Simulation summary

Mg3ZnO4 (R-3m), N substituting for O (next to 6 Mg), 1 in 36 by r2SCAN => total spin magnetic moment of the cell 1 μB, highest spin magnetic moment among all atomic sites 0.626 μB
Y2Sc2In3N7 (Imm2, orthorhombic), carbon substituting for nitrogen (site 1 of 7), 7.14% C by r2SCAN (remark: doubtful: the moment doesn't fit the electron count, so bands are partly filled on this k-mesh) => total spin magnetic moment of the cell 0.875 μB, highest spin magnetic moment among all atomic sites 0.339 μB